Simulation summary

* CdTe (F-43m) with In on 1.56% of the Cd sites (2.3×10²⁰ cm⁻³), periodic array of neutral dopants, at the undoped r2SCAN+rVV10 lattice, no spin-orbit coupling: LAK on r²SCAN geometries (remark: not checked against measurements; its carriers are neither clearly free nor bound) In contribution to the conduction band minimum 6.3 %, conduction band edge spin splitting (minority minus majority) 0.043 eV